Simulation summary

## corundum-type In2O3, (0001) face, 7.3 Å film
revPBE results
electron affinity: 4.82 eV
lab value: In2O3 (Ia-3): electron affinity = 4.5 eV

## Sn3Si3Ge2 (Cm)
r²SCAN results
volume: 26.0 Å³ per atom

## K2Pb2Si2O7 (P-3, no. 147)
HSE06+D3(BJ) results
computed band gap: 4.30 eV

## Ga3PAsSb (Cm, no. 8), (010) face, 4.1 Å film
PET-MAD-S 1.6 (machine-learned potential) results
surface energy: 0.53 J/m²

## LiCuO (I4/mmm, no. 139), (110) face, 12.0 Å film
PET-OMat-S (machine-learned potential) results
surface energy: 0.37 J/m²

## NbC (F-43m, no. 216), neutral hydrogen in an interstitial position, 32-atom cell
GGA-PBEsol results
largest shift of a host atom: 0.073 Å

## ordered Hf0.5Zr0.5N (P4/mmm, no. 123), sodium at the hafnium position, 1 in 8
GGA-PBE results
density of states within about 0.4 eV of the Fermi level: 0.304 states/eV per atom

## O3-type NaCrS2 (R-3m)
AM05 results
largest spin moment on one atom: 3.091 μB
lab value: ordered moment = 2.48 μB (for Cr, powder neutron diffraction)